Ca₄RuIrRh₂N₄ (#69) by PBEsol => average volume per atom 15.4 Å³/atom
K$_2$AlTlI$_6$ (R3) by PBEsol => theoretical E$_g$ 1.81 eV
V$_4$Ir (C2/m) by HSE06 (remark: without LO-TO splitting) => highest-frequency Γ mode without LO–TO splitting 333 1/cm
CsNa$_2$TlCl$_4$ (P2/m) by HSE06 => lowest zone-center optical phonon frequency (negative if imaginary) 26.73 1/cm
RbKCaPbO$_4$ (P2/m) by r2SCAN+rVV10 => E$_{form}$ -1.88 eV atom⁻¹
TiAu$_4$ (I4/m), under uniaxial strain of -0.75% in the [100] direction by MACE-MPA-0 (machine-learned potential) => average volume per atom 17.4 Å³/atom
AlVO$_4$ (F$\bar{4}$3m) by LDA+U (remark: doubtful) => hole eff. mass (directional harmonic avg.) 1.753 mₑ
CdLa$_2$SiO$_6$ (R$\bar{3}$) by r²SCAN => conduction-band effective mass 0.77 mₑ
Be$_2$PN$_3$ (Cmc2$_1$), under uniaxial strain of +0.75% in the [001] direction by PBEsol => average volume per atom 7.8 Å³/atom
CuPt-ordered GaAlAs2 (R3m), at 1.5 GPa by r²SCAN => average volume per atom 22.4 Å³/atom
Ca$_4$AsSe$_2$Cl (I4/mmm) by MACE-MPA-0 (machine-learned potential) => G$_{VRH}$ 28.54 GPa, polycrystalline Young's modulus (Hill) 70.44 GPa, elastic modulus C$_{11}$ 104.4 GPa, elastic modulus C$_{12}$ 22.20 GPa, elastic modulus C$_{13}$ 19.15 GPa, elastic modulus C$_{33}$ 73.63 GPa
Ba$_2$BeN$_2$ (I4/mmm) by evGW0@r2SCAN => theoretical lowest direct bandgap 1.745 eV